With MACE-MPA-0+D3(BJ) (machine-learned potential), we obtain for Al5GaN6 in P3m1 a cell volume per atom of 10.6 Å³ per atom.

With DFT-PBEsol, we obtain for Ge4Si in Imma (+3% biaxial strain in the (001) plane, other dimensions held) (remark: doubtful) an elastic strain energy of 19.04 meV/atom.

With PBE+U, we obtain for AgCoAs2O7 in P2_1 a maximum site-projected spin moment of 2.690 Bohr magnetons.

Calculations on Pb2TeS in P4/mmm with DFT-PBE yield a formation energy of -0.45 eV/atom.

Calculations on a 2D form of Ge2SSe with DFT-PBE yield a computed lowest direct band-gap energy E_dir of 1.099 eV.

With PET-OMAD-S (machine-learned potential), we obtain for GaAlPSb in Pmm2 a cell volume per atom of 24.2 Å³ per atom.

With DFT (LDA), we obtain for PdNi3Si4 in Pm an average DOS within approximately ±0.2 eV of the Fermi level of 0.276 states/eV per atom.

With PET-MAD-S 1.6 (machine-learned potential), we obtain for InGaNAs in R3m (+1.2% biaxial strain in the (0001) plane) a cell volume per atom of 19.3 Å³ per atom.